Calculated properties

Q: What does revPBE give for Pb2GeS2Se (space group P3m1)?
A: The electron effective mass m* is 0.22 m0.

Task: estimate the SCAN result for Ag2AlBZrO6 (space group No. 160).
Answer: electron effective mass m* 0.37 m0

Task: estimate the DFT-PBE result for ZrPbO3 (space group No. 99) (+3.6% biaxial strain in the (100) plane).
Answer: electron effective mass m* 0.34 m0

Q: What does PBEsol+D3(BJ)+SOC give for ordered AlAs0.5Sb0.5 (space group No. 115)?
A: The electron effective mass m* is 0.12 m0.

Q: What does GLLB-SC give for ordered BeCdSe1.5Te0.5 (space group No. 25)?
A: The electron effective mass m* is 0.16 m0.

Task: estimate the DFT-PBEsol result for Sn2TiSiO8 (space group No. 156) (at 1 GPa).
Answer: electron effective mass m* 0.75 m0

Task: estimate the DFT-PBE result for ordered In0.25Sc0.75N (space group No. 25) (+3% biaxial strain in the (001) plane).
Answer: electron effective mass m* 0.36 m0

Task: estimate the DFT-PBEsol result for TiSn2Pb3O9 (space group No. 6) (+1.6% biaxial strain in the (001) plane).
Answer: electron effective mass m* 0.48 m0